Formula	System	Functional	Remark	Result
bare rhodium (111) substrate	band of the symmetric Rh-F stretch of F bonded to three Rh (one mode per cell) at the reacting site before the step F* + H* → HF (earlier: HF dissociates at a bond to H), in-plane cell area of 1.0 nm²	r2SCAN+rVV10	not checked against measurements	IIR per cell (E ⊥ surface) 7.4 km/mol
Ir(111), with a quarter layer of O in fcc hollows (2×2)	band of the Ir-H stretch of IrH bonded to 9 Ir (one mode per cell) at the reacting site after the step Pt(MeCp)Me3 → C9H15Pt* + H* (Pt(MeCp)Me3 dissociates at a C-H bond of the ring's methyl), 1.0 nm² cell	rev-vdW-DF2	not checked against measurements; the product may have lower forms	IIR per cell (E ⊥ surface) 0.7 km/mol
GaAs(110), with one OH on each top Ga and one H on each top As	band of the rock of CH3 bonded to Si (the 3rd highest in wavenumber of 3 such; one mode per cell) at the reacting site after the step O-H* + SiMe3(NMe2) → O-SiMe3* + HNMe2, 1.4 nm² cell	PBEsol	not checked against measurements; the product may have lower forms	IIR per cell (E ⊥ surface) 0.1 km/mol
(0001) face of beta-Si₃N₄ carrying 6.0 NH₂ sites and 6.0 NH sites per nm²	band of the rock of CH2 bonded to C and Si (mixed with the rock of CH3 bonded to C; one mode per cell) at the reacting site after the step N-H* + Si(nPr)Cl3 → N-Si(nPr)Cl2* + HCl, in-plane cell area of 1.5 nm²	rev-vdW-DF2	not checked against measurements; the product may have lower forms	IIR per cell (E ⊥ surface) 0.2 km/mol
Si(100)-(2×1), with one H on each dimer atom	band of the symmetric Si-O stretch of O bonded to C and Si (the higher in wavenumber of 2 such; one mode per cell) at the reacting site after the step Si-H* + SiPh(OMe)3 → Si-SiPh(OMe)2* + MeOH, 1.2 nm² cell	PBEsol	not checked against measurements; the product may have lower forms; rough, from few k-points	infrared band strength per cell, summed over the two in-plane axes 93 km/mol
clean amorphous InGaZnO₄ surface	band of the rock of CH3 bonded to Al (mixed with the Zn-O stretch of O bonded to Al and three Zn; Al-C stretch of CH3 bonded to Al; the 4th highest in wavenumber of 4 such; one mode per cell) at the reacting site before the step AlMe2* → AlMe* + Me* (earlier: AlMe3 monomer dissociates at its bond to Me), in-plane cell area of 1.2 nm²	rev-vdW-DF2	not checked against measurements; one small patch, and a learned potential made the glass	IIR per cell (E ⊥ surface) 2.1 km/mol
α-cristobalite SiO2(101) with 4.9 single silanols per nm²	band of the antisymmetric C-H stretch of CH3 bonded to Al (4 modes per cell) at the reacting site after the step O-SiMe3* + AlMe3 → O-AlMe2* + SiMe4 (earlier: SiMe3(NMe2) binds at O-H and loses NMe2 as HNMe2), 1.6 nm² cell	PBEsol	not checked against measurements; the product may have lower forms; rough, from few k-points	infrared band strength per cell, summed over the two in-plane axes 36 km/mol
hydroxylated α-Al2O3(0001), with 15.3 bridging OH per nm²	band of the rock of CH3 bonded to Si (mixed with the bend of OH bonded to two Al; the highest in wavenumber of 3 such; 3 modes per cell) at the reacting site before the step O-SiMe3* + AlMe3 → O-AlMe2* + SiMe4 (earlier: SiMe3(NMe2) binds at O-H and loses NMe2 as HNMe2), 1.4 nm² cell	r2SCAN+rVV10	not checked against measurements	IIR per cell (E ⊥ surface) 15 km/mol